TiZrSr₂O₆ [I4/m, #87], V_Sr⁰, periodic cell with 30 atoms by DFT (PBE) (remark: doubtful) -> net spin moment of the cell 1.994 μB
MnO2 [P42nm], neutral Mn vacancy, 36-atom cell by DFT (PBEsol) (remark: doubtful) -> net spin moment of the cell 0.203 μB, largest spin moment on one atom 2.351 μB